Computed values

[r2SCAN] AuCaCuGa2 (No. 119), 197Au Mössbauer resonance: quadrupole splitting (Au) = 0.20 mm/s, field gradient Vzz (Au) = 1.92 ×10²¹ V/m², field gradient's asymmetry (Au) = 0.00
[r2SCAN] Ag5AuF6 (No. 12), 197Au Mössbauer resonance: quadrupole splitting (Au) = -1.50 mm/s, field gradient Vzz (Au) = -14.0 ×10²¹ V/m², field gradient's asymmetry (Au) = 0.23
[r2SCAN] Ga3IrRu2Zr3 (No. 189), 193Ir Mössbauer resonance: quadrupole splitting (Ir) = 5.45 mm/s, field gradient Vzz (Ir) = 35.3 ×10²¹ V/m², field gradient's asymmetry (Ir) = 0.00
[r2SCAN] AuNPtSr2 (No. 123), 197Au Mössbauer resonance: quadrupole splitting (Au) = -1.06 mm/s, field gradient Vzz (Au) = -9.97 ×10²¹ V/m², field gradient's asymmetry (Au) = 0.00